Computed values

We ran hybrid DFT (HSE06) on As on Ge's site next to C on Ge's site in diamond-cubic Ge in Fd-3m (remark: shallow levels aren't counted) and found that its highest stable charge is 1 e and its lowest stable charge is -1 e.